Formula & Symmetry & System & Functional & Remark & Result & lab value \\
\hline
FePtPdNi & Pmmm & +2.4% biaxial strain in the (010) plane, other dimensions held & DFT-PBE & - & density of states N(E) averaged over approximately E_F ± 0.2 eV 0.888 states/eV per atom; spin polarization near E_F -57.08 %; largest atomic spin magnetic moment 3.235 Bohr magnetons; average of the two in-plane principal stresses (tension taken as positive) 8.730 GPa & - \\
MnO & P42/mmc & - & DFT (LDA) & not the ground state & density of states N(E) averaged over approximately E_F ± 0.2 eV 0.867 states/eV per atom; average v_F 2.020 10⁵ m/s; spin polarization near E_F -61.24 %; largest atomic spin magnetic moment 2.680 Bohr magnetons & MnO (Fm-3m): ordered moment 5 μB (for Mn, neutron diffraction) \\